indium gallium zinc oxide (P2/m), vacancy-vacancy pair (V$_{\mathrm{In}}$–V$_{\mathrm{O}}$), Ga and Zn ordered in rows, charge 0, spin 1/2, on the In site with 6 O at a mean 2.19 Å and the O site with 3 In and 1 Zn at a mean 2.12 Å, about Cs symmetry, nucleus: In with 6 O at 2.09 to 2.26 Å, 2.22 Å from the atom with the most spin, mean of 2 alike / PBEsol on HSE06 geometries (remark: the isotropic part lacks core polarization) / ¹¹⁵In isotropic hyperfine constant -88.1 MHz / ¹¹⁵In dipolar hyperfine coupling T (A∥ = A$_{iso}$ + 2T) -1.65 MHz
cubic diindium trioxide, In-site vacancy, charge +1, spin 1, on the In site with 6 O at a mean 2.19 Å, about C1 symmetry, nucleus: In with 6 O at 2.11 to 2.23 Å, 2.18 Å from the atom with the most spin / r2SCAN on HSE06 geometries (remark: a lower, rearranged state exists; the state is in doubt; the isotropic part lacks core polarization) / ¹¹⁵In isotropic hyperfine constant -47.3 MHz / ¹¹⁵In dipolar hyperfine coupling T (A∥ = A$_{iso}$ + 2T) -1.07 MHz